Computed values

Calculations on Sr<sub>2</sub>CuO<sub>6</sub>H<sub>6</sub> in No. 14 with HSE yield a mean AM spin splitting at the HSE06 level of 0.0218 eV.
Calculations on the (310) facet of LaTi<sub>2</sub>Pd<sub>2</sub> intermetallic in No. 12 with r²SCAN (remark: perhaps lowered by a distortion) yield a surface energy of 1.22 J/m2.